Calculated properties

crystal	space group	method	magnetic moment per atom [μB/atom]
Mg2BiI	R-3m	GGA-PBE	0.00
CaKH3	No. 62	r²SCAN	0.00